Simulation summary

With DFT (PBEsol), we obtain for MoCu₂Ag (space group No. 123) an enthalpy of formation of 0.18 eV atom⁻¹.
With DFT-LDA, we obtain for Ru₂IrNi (space group No. 25) (remark: doubtful: it includes the strain energy of another functional's geometry) an enthalpy of formation of 0.07 eV atom⁻¹.
Calculations on Pb₂Ge₃ (space group No. 166) with hybrid DFT (HSE06) (remark: doubtful: it includes the strain energy of another functional's geometry) yield an enthalpy of formation of 0.24 eV atom⁻¹.
Calculations on Mg₄IrNiIn₂ (space group No. 187) with r2SCAN+rVV10 yield an enthalpy of formation of -0.24 eV atom⁻¹.